DFT results

Task: estimate the PBEsol result for Ti/W(110), single adatom at a close-packed step (remark: the same calculation in r2SCAN+rVV10 missed its lab check on barriers).
Answer: activation energy for adatom hopping on the upper terrace 0.496 eV, E<sub>a</sub> for hopping along the step foot 0.587 eV, step-descent barrier by hopping, from the upper step edge 1.577 eV, E<sub>ES</sub> (hopping), descent saddle relative to terrace saddle 1.462 eV, step-descent barrier by exchange, from the upper step edge 1.538 eV and ESB for descent by exchange (descent transition state relative to terrace transition state) 1.424 eV

Task: estimate the r2SCAN+rVV10 result for hydroxyl-terminated monoclinic-phase ZrO<sub>2</sub>(001) carrying 7.5 bridging OH groups per nm², after 7.5 OH groups per nm² were each replaced by one Br (1.07 nm² surface cell).
Answer: back-bond scission count per cell 0

Task: estimate the HSE06 result for Cu substituting for Si near the interface between SiO<sub>2</sub> and Si(001) (distance from interface 1 into the Si: 3.6 Å) (remark: one site in one model).
Answer: (0/-1) charge transition level above the Si VBM 0.30 eV

Q: What does PBEsol on HSE06 geometries give for the (Hf<sub>Al</sub> + C<sub>O</sub>) complex in alpha-aluminum(III) oxide (q = 0, S = 1/2, approximately C1 symmetry)?
A: The combined contribution of all aluminum atoms to the net spin magnetisation is 0.03 electrons, the combined contribution of all carbon atoms to the net spin magnetisation is 0.70 electrons, the combined contribution of all hafnium atoms to the net spin magnetisation is 0.07 electrons and the combined contribution of all oxygen atoms to the net spin magnetisation is 0.20 electrons.